Computed values

Q: What does r2SCAN+rVV10 give for NaTaBr6 [R-3]?
A: The principal EFG component V$_{zz}$ at the Na site is -0.044 ×10²¹ V/m², the Na quadrupolar asymmetry parameter η$_Q$ is 0.00, the unsigned quadrupole coupling constant (QCC) of Na is 0.110 MHz, the highest Na NQR frequency is 0.055 MHz, the principal EFG component V$_{zz}$ at the Ta site is -0.122 ×10²¹ V/m² and the Ta quadrupolar asymmetry parameter η$_Q$ is 0.00.

Q: What does r²SCAN give for MgTaOsAl [F-43m]?
A: The electron effective mass is 0.40 m_e.

Q: What does r2SCAN+U give for KFe$_2$O$_6$ [P-1, triclinic]?
A: The convex hull distance ΔE$_{hull}$ is 171 meV atom⁻¹ and the density is 3.65 g/cm^3.

Q: What does HSE give for NbAtCl$_3$ [Immm, orthorhombic]?
A: The calculated band-gap energy is 1.95 eV.

Task: estimate the r2SCAN+U+rVV10 result for Ta$_2$CuF$_{12}$ [P-1, triclinic].
Answer: E$_f$ -3.17 eV/atom

Task: estimate the r2SCAN+rVV10 result for ThLi$_2$I$_6$ [P-31c, trigonal].
Answer: mean atomic volume 37.0 Å3/atom

Task: estimate the r2SCAN+U+rVV10 result for MnBaTl$_2$Br$_6$ [P2$_1$/c, monoclinic].
Answer: E$_f$ -1.47 eV/atom

Task: estimate the r2SCAN+rVV10 result for UTl$_2$RbSe$_4$ [P2/m, monoclinic].
Answer: m* of holes at 9° from the a-axis 0.71 m_e, m$_h$* (∥ b) 1.4 m_e and hole effective mass at 9° from the c* axis 7.4 m_e

Q: What does r²SCAN give for Au$_2$Pd$_3$Fe [Cmmm, orthorhombic]?
A: The elastic constant C$_{44}$ is 76.5 GPa, the elastic constant C$_{55}$ is 80.1 GPa and the elastic constant C$_{66}$ is 35.5 GPa.

Q: What does r²SCAN give for marcasite-type RuAs2 [Pnnm]?
A: The bulk modulus B is 163 GPa.

Task: estimate the r2SCAN+U result for Mn$_4$Ca$_4$O$_{11}$ [P2$_1$, monoclinic].
Answer: m$_h$* along c 8.6 m_e and m$_h$* (∥ b) 15 m_e

Task: estimate the r²SCAN result for Sr4Ca4Mg [I4/mmm] (remark: metallic, and in good metals electrons carry most of the heat).
Answer: Pugh ratio (K/G) 2.87, longitudinal sound velocity v$_L$ 3.21 km s⁻¹, speed of sound (transverse waves) 1.56 km s⁻¹, Debye-averaged speed of sound 1.76 km s⁻¹, Debye temperature θ$_D$ 146 K and minimum phonon thermal conductivity 0.28 W/m·K

Q: What does r²SCAN give for InNi$_2$Nd$_2$ [P4/mbm, tetragonal] (remark: metallic, and in good metals electrons carry most of the heat)?
A: The Pugh ratio (K/G) is 2.35, the longitudinal sound velocity v$_L$ is 3.87 km s⁻¹, the speed of sound (transverse waves) is 2.02 km s⁻¹, the Debye-averaged speed of sound is 2.26 km s⁻¹, the Debye temperature θ$_D$ is 242 K and the minimum phonon thermal conductivity is 0.57 W/m·K.

Task: estimate the r2SCAN+rVV10 result for ScCuCl$_4$ [C2/c, monoclinic].
Answer: calculated lowest direct bandgap 1.92 eV

Q: What does r²SCAN give for Rh$_7$B$_3$ [P6$_3$mc, hexagonal]?
A: The principal EFG component V$_{zz}$ at the B site is -0.64 ×10²¹ V/m², the B quadrupolar asymmetry parameter η$_Q$ is 0.03, the unsigned quadrupole coupling constant (QCC) of B is 0.633 MHz and the highest B NQR frequency is 0.317 MHz.

Q: What does r²SCAN give for Mn$_2$Te$_3$ [P2$_1$/m, monoclinic]?
A: The D(E$_F$) is 0.42 per eV per atom.